Calculated properties

According to DFT-PBEsol, a neutral Vac_Mo center (next to 4 Ag, 4 Ir, 1 Mo and 3 W) in monoclinic W4Mo2Ir3Ag3 (Pm) (pure-element reservoirs, 24-atom supercell) has a defect formation energy of 1.95 eV.